First-principles data

* Hf4GeC2As [P-6m2, no. 187]: DFT-r2SCAN density of electronic states at εF 0.30 per eV per atom
* Sn2RuLa6 [P-62m, no. 189]: DFT-r2SCAN resistivity × MFP, worst axis 32.0 ×10⁻¹⁶ Ω m², current spin polarisation P 11 %
* Ga2Ni3Fe [P-3m1, no. 164]: DFT-r2SCAN formation enthalpy -0.29 eV per atom
* Au8La3Ge3 [C2/m, no. 12]: DFT-r2SCAN nearest-neighbour Au–Ge distance 2.52 Å, nearest-neighbour La–Au distance 3.12 Å
* AuCuSb4 [P2_1/c, no. 14]: DFT-r2SCAN reflectivity at 450 nm 68 %, reflectivity at 550 nm 67 %, reflectivity at 633 nm 68 %, reflectivity at 650 nm 68 %
* Nb3RuS6 [P6_322, no. 182], Mössbauer signal from 99Ru nuclei: DFT-r2SCAN δIS (Ru, rel. to Ru metal) -0.65 mm/s, Ru Mössbauer quadrupole coupling constant e²qQ 0.29 mm/s, Ru-site Vzz 3.69 ×10²¹ V/m², Ru quadrupolar asymmetry parameter ηQ 0.00
* In3IrSc3Si2 [P-62m, no. 189]: DFT-r2SCAN resistivity × MFP, worst axis 35.1 ×10⁻¹⁶ Ω m²
* RuCaN3 [P2/m, no. 10]: DFT-r2SCAN reflectivity at 450 nm 51 %, reflectivity at 550 nm 55 %, reflectivity at 633 nm 58 %, reflectivity at 650 nm 57 %
* Ag2NaK3Sb2 [Pm, no. 6]: DFT-HSE06 calculated electronic band gap 1.48 eV
* ScLaAs2 [R-3m, no. 166]: DFT-r2SCAN partial DOS of La 5d states at EF per eV and La atom 0.10, partial DOS of La 4f states at EF per eV and La atom 0.023, partial DOS of Sc 3d states at EF per eV and Sc atom 0.075, partial DOS of As 4s states at EF per eV and As atom 0.00, partial DOS of As 4p states at EF per eV and As atom 0.070
* La2I2Cl [R-3m, no. 166]: r2SCAN+rVV10 calculated energy gap including spin-orbit interaction 0.00 eV
* AuKCs2F6 [Fm-3m, no. 225]: DFT-r2SCAN atomic volume 20.0 Å³/atom
* C13H16BNO2 [C2/c, no. 15]: r2SCAN+rVV10 bulk modulus B0 8 GPa
* MnMgAsO6 [P-31c, no. 163]: r2SCAN+U density of electronic states at εF 0.37 per eV per atom
* Pb3GeBr8 [R-3m, no. 166]: r2SCAN + SOC spin-orbit-induced spin splitting in the valence band 0.00 meV, α (VB spin splitting) 0.00 eV Å, CB spin splitting 0.00 meV, k-linear conduction-band spin-splitting coefficient 0.00 eV Å
* In3Ni2Sr [Cmcm, no. 63]: DFT-r2SCAN imaginary part of the interband dielectric function at 0.5 eV 71, imaginary part of the interband dielectric function at 0.75 eV 31, imaginary part of the interband dielectric function at 1 eV 19, imaginary part of the interband dielectric function at 1.25 eV 17, imaginary part of the interband dielectric function at 1.5 eV 18, imaginary part of the interband dielectric function at 2 eV 15
* Pd6TiY [P4/mmm, no. 123]: DFT-r2SCAN avg. Bader charge (Y) 1.72 e, avg. Bader charge (Ti) 1.59 e, avg. Bader charge (Pd) -0.55 e
* Sn2Mg2LaBa [P-3m1, no. 164]: DFT-r2SCAN color coordinate L* 73, CIELAB a* -1, CIE b* -3, chroma C* 3
* Ga2In2Ba3Ge4 [P-3m1, no. 164]: DFT-r2SCAN resistivity × MFP, worst axis 93.5 ×10⁻¹⁶ Ω m²
* Rh14FeMg [P4/mmm, no. 123]: DFT-r2SCAN bulk modulus B0 248 GPa
* TaLiO3 [P4/mbm, no. 127]: DFT-r2SCAN avg. Bader charge (Li) 0.94 e, avg. Bader charge (Ta) 3.06 e, avg. Bader charge (O) -1.33 e
* AgSr [Pnma, no. 62]: DFT-r2SCAN real part of the dielectric constant at a wavelength of 633 nm -8.7, imaginary part of the dielectric function at 633 nm 9.1
* RbCuS2O8 [P-1, no. 2]: DFT-r2SCAN mh* (4° from b) 3.5 m_e, hole effective mass at 5° from the normal to the bc plane 10 m_e
* ScNaRbF5 [C2/c, no. 15]: DFT-r2SCAN abs(CQ) for Na 2.68 MHz, Na NQR frequency ν_NQR (highest line) 1.34 MHz, Sc-site Vzz 2.82 ×10²¹ V/m², Sc quadrupolar asymmetry parameter ηQ 0.04, abs(CQ) for Sc 15.0 MHz, Sc NQR frequency ν_NQR (highest line) 3.21 MHz